DFT results

Within hybrid DFT (HSE06), CsNaS₂Zn (No. 15) (-3% uniaxial strain along [100]) is found to have a longest S–neighbour distance in the first coordination sphere of 2.414 Å and an avg. transverse strain εT of 1.173 %.
AgInOS (No. 14) (on the lattice of AgGaOS) was studied in GAM, where its electron band mass equals 0.36 m_e.
Within optPBE-vdW, In4Ga3P5Bi2 (R3m) (remark: doubtful: it includes the strain energy of another functional's geometry) is found to have a ΔEf of 0.01 eV/atom.
Within DFT (PBEsol), BaInMn₄O₇ (No. 216) is found to have a magnetic moment of 1.31 Bohr magnetons per atom.
Li₂MnSe₄Si (No. 121) (+1.5% biaxial strain in the (001) plane) was studied in DFT (r2SCAN), where its magnetic moment equals 0.62 Bohr magnetons per atom.
Within DFT (LDA), In₂O₇Ti₂ (No. 12) is found to have a theoretical VBM–CBM gap of 3.13 eV.
Within WC, ilmenite NiTiO3 (R-3) is found to have a highest spin magnetic moment among all atomic sites of 1.525 Bohr magnetons. In the lab, it shows an ordered moment of 2.2 μB (trigonal, for Ni, 4.2 K).
Within TPSS, Hg₂Pb₂Se₅Sn (No. 107) (remark: doubtful: it includes the strain energy of another functional's geometry) is found to have a ΔEf of -0.35 eV/atom.
Within DFT (r2SCAN), USn (R-3m) (+2.4% uniaxial strain along [0001]) (remark: doubtful) is found to have a min. optical phonon freq. at Γ (imag. as negative) of 50.48 cm-1.
Within hybrid DFT (HSE06), Ba2GaVO6 (Fm-3m) is found to have a theoretical minimum vertical band gap of 2.996 eV.
orthorhombic BaSi₂ (+1.2% biaxial strain in the (100) plane) was studied in GW (G0W0 from r2SCAN), where its theoretical VBM–CBM gap equals 1.45 eV. As measured, unstrained BaSi2 (orthorhombic BaSi2 type, Pnma) has a band gap of 1.3 eV (300 K, indirect).
Within DFT (PBEsol), CaMgSb (No. 139) (-3% uniaxial strain along [001]) is found to have a mean atomic volume of 25.5 Å3/atom.
Within SevenNet-l3i5 (machine-learned potential), Ge4SeSTe2 (I-4) is found to have a min. optical phonon freq. at Γ (imag. as negative) of -77.57 cm-1.
Within hybrid DFT (HSE06), CdGeNa₂S₄ (No. 31) is found to have a theoretical VBM–CBM gap of 2.97 eV.
Within hybrid DFT (HSE06), Ba₂Ca₂CdZn (No. 38) (remark: doubtful: it includes the strain energy of another functional's geometry) is found to have a ΔEf of -0.13 eV/atom.
CoTi (No. 221) (-2.4% uniaxial strain along [111]) was studied in DFT (PBEsol) (remark: doubtful), where its highest spin magnetic moment among all atomic sites equals 0.668 Bohr magnetons.